DFT results

Task: estimate the LDA result for Mo₂Se₃Te [No. 156].
Answer: V/N 20.3 Å^3/atom

Task: estimate the PET-OMAD-S+D3(BJ) (machine-learned potential) result for RbAgGeF₆ [No. 156] (uniaxial strain ε = -0.8% along [0001]).
Answer: V/N 14.2 Å^3/atom